Computed values

additional F atom in a-Ta36Si14N50, in one cell, at the highest saddle of the easiest endless path, with nearby atoms Ta 2.05, Si 2.09, Ta 2.09, N 2.27, N 2.31, Ta 2.55 Å away
functional: r2SCAN meta-GGA
remark: a learned potential made the glass
imaginary vibrational frequency of F in the fixed host (lowest of three modes): 126 cm⁻¹
vibrational wavenumber of F in the frozen host (intermediate of three modes): 373 cm-1
F vib. freq. (highest of 3, fixed host): 607 cm-1

atomic F on the Al/Ni-terminated NiAl(110) surface, 1.4 F atoms/nm², most stable site
functional: rev-vdW-DF2
remark: has an imaginary mode, so a lower structure may lie near
imaginary vibrational frequency of F in the fixed host (lowest of three modes): 102 cm⁻¹
imaginary vibrational frequency of F in the fixed host (middle of three modes): 46 cm⁻¹
frozen-host frequency of the hardest of the three vibrational modes of the fluorine atom: 554 cm-1

additional F atom in a-Mo2C, in one cell, at the highest saddle of the easiest endless path, with nearby atoms Mo 2.09, Mo 2.16, Mo 2.20, Mo 2.44, Mo 2.55 Å away
functional: r2SCAN meta-GGA
remark: a learned potential made the glass
imaginary vibrational frequency of F in the fixed host (lowest of three modes): 136 cm⁻¹
vibrational wavenumber of F in the frozen host (intermediate of three modes): 356 cm-1
F vib. freq. (highest of 3, fixed host): 518 cm-1